Computed values

compound	symmetry	system	functional	remark	result
Y6AlGaN2	Fm-3m	+4.5% shear strain between [110] and [001]	DFT-PBEsol	-	density of states within about 0.2 eV of the Fermi energy 0.380 states/eV per atom; total energy per atom referenced to zero strain 8.586 meV/atom; shear stress τ 2.927 GPa
Sn3Se4	C2/m	-	DFT-r2SCAN	-	density of states within about 0.2 eV of the Fermi energy 0.383 states/eV per atom
lanthanum palladium nickel antimonide La2PdNiSb2	P-6m2	-	GAM	doubtful: it relaxed to a cell whose proportions differ from the given one's by over 8%	density of states within about 0.2 eV of the Fermi energy 0.389 states/eV per atom
intermetallic LaY4Ag	P4/mmm	-	HSEsol+SOC	-	density of states within about 0.2 eV of the Fermi energy 1.339 states/eV per atom